{"compound": "wurtzite-derived GeMgN2", "method": "r2SCAN+rVV10", "r2SCAN phonon thermal conductivity in the a direction at 300 K from Boltzmann transport theory [W m⁻¹ K⁻¹]": 63.21, "r2SCAN lattice thermal conductivity κL in the b direction at 300 K from the phonon Boltzmann equation [W m⁻¹ K⁻¹]": 67.02, "lattice contribution to the c-axis thermal conductivity at 300 K from Boltzmann transport theory at the r2SCAN level [W m⁻¹ K⁻¹]": 68.78, "cutoff MFP giving half of the total lattice thermal conductivity at 300 K by the BTE with the r2SCAN meta-GGA [nm]": 283.4, "lattice contribution to the thermal conductivity at 300 K (directional average, single isotope per element, r2SCAN + BTE) [W m⁻¹ K⁻¹]": 73.41, "r2SCAN BTE 4ph share of heat-carrying phonon scattering at T = 300 K [%]": 1.9}
{"compound": "(010)-oriented orthorhombic RaSe3V surface", "space_group": "Cmc2_1", "method": "r²SCAN", "E_surf [J m-2]": 0.32}
{"compound": "tetragonal Be2CuGaSe4", "space_group": "I-4", "method": "HSE06", "theoretical bandgap energy [eV]": 2.47}
{"compound": "(061)-oriented orthorhombic BTaW surface", "space_group": "Cmcm", "method": "r²SCAN", "work function Φ [eV]": 4.78}
{"compound": "tetragonal BeHgTe2", "space_group": "I-42d", "method": "r2SCAN+rVV10", "modulus of rigidity [GPa]": 25, "elastic modulus [GPa]": 64}
{"compound": "tetragonal Ga2GeTe", "space_group": "I-42d", "method": "r2SCAN+rVV10", "r2SCAN phonon thermal conductivity in the a direction at 300 K from Boltzmann transport theory [W m⁻¹ K⁻¹]": 11.05, "r2SCAN lattice thermal conductivity κL in the b direction at 300 K from the phonon Boltzmann equation [W m⁻¹ K⁻¹]": 11.05, "lattice contribution to the c-axis thermal conductivity at 300 K from Boltzmann transport theory at the r2SCAN level [W m⁻¹ K⁻¹]": 9.56, "cutoff MFP giving half of the total lattice thermal conductivity at 300 K by the BTE with the r2SCAN meta-GGA [nm]": 90.9, "lattice contribution to the thermal conductivity at 300 K (directional average, single isotope per element, r2SCAN + BTE) [W m⁻¹ K⁻¹]": 10.88, "r2SCAN BTE 4ph share of heat-carrying phonon scattering at T = 300 K [%]": 11.0}
{"compound": "Cu3SiS4", "space_group": "I-42m", "method": "r2SCAN with the coupling to phonons", "r2SCAN electronic specific heat coefficient γ, including any spin-orbit correction [mJ/(mol K²)]": 24.32}
{"compound": "Ca3ZnSi2", "space_group": "P21/m", "method": "r²SCAN", "visible light transmittance of a film 10 nm thick [%]": 23, "LSPR quality factor −ε′/ε″ (λ = 633 nm)": 0.00, "optical reflectance for 633 nm light [%]": 49, "reflectance difference between polarizations at 633 nm [points]": 6, "mean imaginary relative permittivity ε″ due to interband transitions in the 800–2500 nm range": 11.6, "⟨σ_abs⟩/V over the 700–1350 nm band for a small sphere in H₂O [μm² per μm³]": 3.17}